germanium (Ge), complex of a substitutional Al atom and a H interstitial defect (Al_Ge–H_i), at the measured lattice, charge 0, Cs symmetry, local vibrational mode: the 3rd highest of 5 / HSE06 (remark: the cell may be too small) / ω_harm (64-site cell, 1 k-point): 414 cm^-1
hydroxylated α-Al2O3(0001), with 15.3 bridging OH per nm², band of the rock of CH3 bonded to Si (mixed with the bend of OH bonded to two Al; the highest in wavenumber of 3 such; 3 modes per cell) at the reacting site before the step O-SiMe3* + AlMe3 → O-AlMe2* + SiMe4 (earlier: SiMe3(NMe2) binds at O-H and loses NMe2 as HNMe2), 1.4 nm² cell / rev-vdW-DF2 (remark: such values missed their lab check in r2SCAN+rVV10) / ω_harm (intensity-weighted mean): 820 cm^-1
a-InGaZnO4 (6.9 OH/nm²), loss peak (mostly the O-H stretch of weakly hydrogen-bonded OH bonded to Ga and In) in the infrared difference spectrum (after less before, reacting groups only, field normal to the surface, 20 cm-1 line width) of the step O-H* + O-Si(SiCl3)Cl2* → (O)2Si(SiCl3)Cl* + HCl (earlier: Si2Cl6 binds at O-H and loses Cl as HCl; SiCl3 = trichlorosilyl), simulation cell of 1.2 nm² / r2SCAN+rVV10 (remark: such values missed their lab check in r2SCAN+rVV10; one small patch, and a learned potential made the glass; the product may have lower forms) / ν̃_harm: 3709 cm^-1
4H-SiC in P63mc, Cl on C's site next to interstitial O, 4H polytype, charge 0, Cs symmetry, local vibrational mode: the only one found about its light atoms / HSE06 at r2SCAN's lattice / ν_harm: 1054 cm^-1
α-cristobalite SiO2(101) with 4.9 single silanols per nm², band of the O-H stretch of hydrogen-bonded OH bonded to Si (one mode per cell) at the reacting site after the step O-HfI3* + NH3 → O-HfI2(NH2)* + HI (earlier: HfI4 binds at O-H and loses I as HI), 1.6 nm² cell / r2SCAN+rVV10 (remark: such values missed their lab check in r2SCAN+rVV10; the product may have lower forms) / ν̃_harm: 3145 cm^-1 / vibrational wavenumber in the harmonic approximation with hydrogen exchanged for deuterium: 2297 cm^-1
pristine Al(111), band of the skeletal bend at C bonded to Mo and O (mixed with the skeletal bend at Mo bonded to three Al and five C; the highest in wavenumber of 4 such; 3 modes per cell) at the reacting site after the step Mo(CO)6 → Mo(CO)5* + CO*, simulation cell of 1.1 nm² / rev-vdW-DF2 (remark: such values missed their lab check in r2SCAN+rVV10; the product may have lower forms) / ω_harm (intensity-weighted mean): 580 cm^-1
pristine Mo(110), band of the rock of CH3 bonded to Al and Mo (the lower in wavenumber of 2 such; one mode per cell) at the reacting site after the step AlHMe2 → AlMe2* + H*, simulation cell of 1.1 nm² / PBEsol (remark: such values missed their lab check in r2SCAN+rVV10; the product may have lower forms) / ν̃_harm: 563 cm^-1
β-Si3N4(0001) covered with NH2 (6.0 nm⁻²) and NH (6.0 nm⁻²), band of the scissor of NH2 bonded to Si (one mode per cell) at the reacting site before the step N-HfCl2(NH2)* + NH3 → N-HfCl(NH2)2* + HCl (earlier: HfCl4 binds at N-H and loses Cl as HCl, then NH3 replaces the grafted group's Cl with NH2, releasing HCl), simulation cell of 1.5 nm² / PBEsol (remark: such values missed their lab check in r2SCAN+rVV10) / ν̃_harm: 1535 cm^-1
Ru(0001), with a quarter layer of O in hcp hollows (2×2), band of the Hf-N stretch of N bonded to two C, Hf and Ru (mixed with the skeletal bend at N bonded to two C, Hf and Ru; one mode per cell) at the reacting site after the step Hf(NMe2)4 → Hf(NMe2)3* + NMe2*, 1.0 nm² cell / PBEsol (remark: such values missed their lab check in r2SCAN+rVV10; the product may have lower forms) / ν̃_harm: 508 cm^-1
hydroxylated (001) face of monoclinic-phase ZrO2 with bridge-bonded OH at an areal density of 7.5 nm⁻², band of the bend of OH bonded to two Zr (the 3rd highest in wavenumber of 4 such; 3 modes per cell) at the reacting site after the step O-H* + MoO2Cl2 → O-MoO2Cl* + HCl, simulation cell of 1.1 nm² / r2SCAN+rVV10 (remark: such values missed their lab check in r2SCAN+rVV10; the product may have lower forms) / ω_harm (intensity-weighted mean): 731 cm^-1 / vibrational wavenumber in the harmonic approximation with hydrogen exchanged for deuterium: 556 cm^-1
Si(100)-(2×1), with one H on each dimer atom, band of the C-C stretch of CH bonded to two C (mixed with the Si-C stretch of C bonded to two C and Si; bend of CH bonded to two C; the 4th highest in wavenumber of 4 such; one mode per cell) at the reacting site after the step Si-H* + SiPh(OMe)3 → Si-SiPh(OMe)2* + MeOH, 1.2 nm² cell / rev-vdW-DF2 (remark: the product may have lower forms) / ν̃_harm: 1103 cm^-1
zinc-blende ZnS, complex of Al on the Zn site and a Zn vacancy (AlZn–VZn), charge -1, Cs symmetry, local vibrational mode: the 2nd highest of 5 found about its light atoms / r2SCAN (remark: the defect has a further local mode, which wasn't calculated) / ν_harm: 416 cm^-1 / ω_harm (64-site cell, 1 k-point): 416 cm^-1
(NH2 + H)/AlN(10-10) at full coverage (one NH2 atop each surface Al, one H atop each surface N), band of the N-H stretch of NH bonded to three Al (one mode per cell) at the reacting site after the step N-H* + N-Hf(NH2)3* → (N)2Hf(NH2)2* + NH3 (earlier: HfCl4 binds at N-H and loses Cl as HCl, then NH3 replaces the grafted group's Cl with NH2, releasing HCl (three times)), simulation cell of 0.9 nm² / r2SCAN+rVV10 (remark: the product may have lower forms) / ν̃_harm: 3357 cm^-1 / anharmonic vibrational frequency in the Morse approximation: 3192 cm^-1 / vibrational wavenumber in the harmonic approximation with hydrogen exchanged for deuterium: 2451 cm^-1
pristine Ir(111), gain peak (mostly the scissor of NH2 bonded to two Ir) in the infrared difference spectrum (after less before, reacting groups only, field normal to the surface, 20 cm-1 line width) of the step N2H4 → NH2* + NH2* (N2H4 dissociates at its N-N bond), simulation cell of 1.0 nm² / r2SCAN+rVV10 (remark: such values missed their lab check in r2SCAN+rVV10; the product may have lower forms) / ν̃_harm: 1531 cm^-1
2H-tungsten diselenide, complex of O on the Se site and a H interstitial defect (O_Se–H_i), 2H polytype, at the measured lattice, charge +1, C3v symmetry, local vibrational mode: the 2nd highest of 4, a bend or wag of H across its bond to O, 2-fold degenerate / r2SCAN / ν_harm: 798 cm^-1 / harmonic wavenumber with deuterium substituted for the hydrogen atom of the defect: 607 cm^-1 / harmonic vibrational frequency with ¹⁸O substituted for ¹⁶O at the defect O atom: 793 cm^-1
aluminum arsenide (AlAs), O on the As site (OAs), charge -1, Cs symmetry, local vibrational mode: the highest of 8 / PBEsol at r2SCAN's lattice / ω_harm (64-site cell, 1 k-point): 580 cm^-1
OH-covered monoclinic HfO2(-111) (2.3 terminal OH nm⁻², 2.3 bridging OH nm⁻²), band of the bend of OH bonded to two Hf (the lower in wavenumber of 2 such; 3 modes per cell) at the reacting site before the step O-H* + TaCl5 → O-TaCl4* + HCl, simulation cell of 1.3 nm² / PBEsol (remark: such values missed their lab check in r2SCAN+rVV10) / ω_harm (intensity-weighted mean): 1012 cm^-1
2H-tungsten disulfide, complex of N on the S site and Ta on the W site (NS–TaW), 2H polytype, at the measured lattice, charge 0, Cs symmetry, local vibrational mode: the 3rd highest of 4 / PBEsol / ν_harm: 585 cm^-1
cubic Y2O3 in Ia-3, Al on Y's site next to Al on Y's site, charge 0, C1 symmetry, local vibrational mode: the highest of 3, mainly a stretch of O-Al / HSE06 at r2SCAN's lattice (remark: its lab check passed, but had no case like this; the structure may be metastable in r2SCAN) / ν_harm: 659 cm^-1
c-indium oxide, complex of Mo on the In site and Si on the In site (MoIn–SiIn), charge +2, C1 symmetry, local vibrational mode: the 3rd highest of 4 found about its light atoms / r2SCAN (remark: its lab check passed, but had no case like this) / ν_harm: 735 cm^-1 / harmonic frequency with the defect's ²⁸Si replaced by ³⁰Si: 727 cm^-1
ordered Hf0.5Zr0.5O2 in #7, complex of Mg on the Hf site and Si on the Hf site (MgHf–SiHf), polar orthorhombic phase, Hf and Zr in alternate (001) planes, charge -2, C1 symmetry, local vibrational mode: the 2nd highest of 3 / HSE06 at r2SCAN's lattice (remark: its lab check passed, but had no case like this) / ν_harm: 900 cm^-1
zinc oxide (ZnO), complex of Na on the Zn site and Si on the Zn site (NaZn–SiZn), charge +1, C1 symmetry, local vibrational mode: the 3rd highest of 4 / HSE06 at r2SCAN's lattice (remark: its lab check passed, but had no case like this) / ν_harm: 832 cm^-1
pristine Cu(110), band of the rock of CH3 bonded to N (mixed with the antisymmetric N-C stretch of CH3 bonded to N; the 4th highest in wavenumber of 4 such; one mode per cell) at the reacting site after the step SiMe3(NMe2) → SiMe3* + NMe2*, simulation cell of 1.1 nm² / r2SCAN+rVV10 (remark: such values missed their lab check in r2SCAN+rVV10; the product may have lower forms) / ν̃_harm: 1040 cm^-1 / vibrational wavenumber in the harmonic approximation with hydrogen exchanged for deuterium: 815 cm^-1
α-tin monoxide, complex of a H interstitial defect and a H interstitial defect (H_i–H_i), charge 0, C4v symmetry, local vibrational mode: the highest of 3, mainly a stretch of H-H / r2SCAN / ν_harm: 4067 cm^-1 / harmonic vibrational frequency of the doubly deuterated defect (both H → D): 2877 cm^-1